Formula & Space group & System & Theory & Result & expt. \\
\hline
Cr$_2$B$_9$P$_{13}$ & P3m1 & - & r2SCAN & incompressibility 151 GPa & - \\
Nd$_3$ZnAlO$_7$ & P6$_3$ & - & r2SCAN & volumetric mass density 6.68 g/cm³; decomposition energy ΔE$_d$ (compound minus competing phases) 66 meV atom⁻¹ & - \\
Sc$_8$Zr$_4$Co$_2$RuSnGe$_2$ & Immm & - & r2SCAN & theoretical E$_{gap}$ 0.00 eV & - \\
CdAl$_2$SiN$_4$ & Cmc2$_1$ & - & HSE06 & theoretical E$_{gap}$ 3.63 eV & - \\
Sc$_{15}$VFeRu$_8$Pt$_7$ & R3m & (10$\bar{1}$4) slab & r2SCAN & γ$_{surf}$ 1.85 J/m² & - \\
ZnHfSiO$_4$F$_2$ & Pna2$_1$ & - & r2SCAN & shear modulus μ 57 GPa; Young's modulus 144 GPa & - \\
Ba$_4$Nb$_2$O$_9$ & P6$_3$/m & - & DD-RSH-CAM with spin-orbit coupling & theoretical lowest direct band-to-band transition energy minus band gap in DD-RSH-CAM 0.00 eV & - \\
CsNi$_{16}$Al$_{10}$Te$_2$ & P4/mmm & - & r2SCAN & net magnetic moment μ 0.00 μB per atom & - \\
TiTaN & P21/m & - & r2SCAN & incompressibility 247 GPa & - \\
KC$_3$ON$_4$H & P2$_1$/c & - & r2SCAN & incompressibility 31 GPa & - \\
monoclinic molybdenum ditelluride & - & (001) slab & r2SCAN+D4 & γ$_{surf}$ 0.15 J/m² & - \\
Cu$_6$Mg$_3$Zn$_4$Al$_4$Se$_{16}$ & P1 & - & r2SCAN & formation energy -0.82 eV per atom & - \\
HgZn3Te4 & Pmc21 & - & r2SCAN+rVV10 & formation energy -0.43 eV per atom & - \\
Y$_2$PtSb$_2$ & R3m & - & r2SCAN & incompressibility 82 GPa & - \\
irarsite (IrAsS) & P2$_1$3 & - & r2SCAN+rVV10 & volumetric mass density 10.22 g/cm³; decomposition energy ΔE$_d$ (compound minus competing phases) 5 meV atom⁻¹; atomisation energy per atom 5.29 eV per atom & IrAsS (pyrite type, Pa-3): density 10.23 g/cm³ (298 K, X-ray density) \\
LiAlAs$_4$ & F222 & - & r2SCAN+rVV10 & shear modulus μ 21 GPa; Young's modulus 54 GPa & - \\